First-principles data

## Ta2RuCoSi2 (space group R-3m), neutral Ru interstitial, 24-atom cell, from the pure elements
MACE-MPA-0 (machine-learned potential) results
energy of formation: -1.24 eV